[TaO(C6H8N3O2)(OH)2] in aqueous solution, distorted octahedral, singlet, ligand bound by 1 amine N, 1 carboxyl O and 1 ring N, protonated at ring N; ligand, in any protonation state: L-histidinate; B3LYP-D4/C-PCM with no outer waters; d(Ta–O_carboxyl): 2.107 Å; d(Ta–N_amine): 2.296 Å; r(Ta–N_ring): 2.438 Å; Ta–oxo bond length: 1.774 Å; shortest Ta–O(hydroxide) distance: 1.948 Å; largest Ta–O(hydroxido) bond distance: 1.956 Å